Task: estimate the r2SCAN on HSE06 geometries result for a Ge_Ga-Ca_Ga pair in wurtzite GaN (charge +1, spin 1/2, about C1 symmetry, nucleus: Ga with 4 N at 1.92 to 1.98 Å, 1.98 Å from the atom with the most spin).
Answer: ⁶⁹Ga quadrupole coupling constant 22.7 MHz and spin density integrated over the atom's Voronoi cell -0.006 electrons